Simulation summary

LiO3 [Imm2], (100) surface, 6.8 Å film / MS1 (remark: doubtful: it includes the strain energy of another functional's geometry) / E_surf 0.27 J m⁻²
O3TiV (110) [P2_1/m, No. 11], 9.8 Å film / r2SCAN (remark: doubtful: the cells may be in different spin or electronic states, so their differences needn't come from the stated change) / E_surf 0.93 J m⁻²
Pt4Rh5 (001) [I4/mmm, No. 139], 5.8 Å film / HSE06 (remark: doubtful: it includes the strain energy of another functional's geometry) / E_surf 2.30 J m⁻²
Ge2Nb3 (100) [P4/mbm, No. 127], 13.6 Å film / HSE03 (remark: doubtful: it includes the strain energy of another functional's geometry) / E_surf 2.28 J m⁻²
AsLa2Pd (001) [Cmcm, No. 63], 4.4 Å film / PET-OMat-S (machine-learned potential) / E_surf 0.88 J m⁻²
CaInNSr (110) [Cmcm, No. 63], 10.6 Å film / PBEsol / E_surf 0.89 J m⁻²
Al2AsGaSb2 (010) [Cm, No. 8], 4.2 Å film / WC (remark: doubtful: it includes the strain energy of another functional's geometry) / E_surf 0.54 J m⁻²
Pd8GaGe2 [Immm], (001) surface, 11.6 Å film / r²SCAN+SOC (remark: doubtful: it includes the strain energy of another functional's geometry) / E_surf 1.42 J m⁻²
AuCsSe3U (110) [Cmcm, No. 63], 12.0 Å film / r2SCAN (remark: doubtful: it includes the strain energy of another functional's geometry) / E_surf 0.41 J m⁻²
MgScZr (110) [I4mm, No. 107], 11.3 Å film / HSE06 (remark: doubtful: it includes the strain energy of another functional's geometry) / E_surf 1.42 J m⁻²
Mo2Ta3W2 (100) [P-1, No. 2], 8.1 Å film / EAM (force field) / E_surf 2.70 J m⁻²
In8Mg (001) [I4/mmm, No. 139], 9.8 Å film / r2SCAN (remark: doubtful) / E_surf 0.32 J m⁻²